TaPt3 (Pmmn), (100) surface by r2SCAN meta-GGA => E_vac − EF 5.08 eV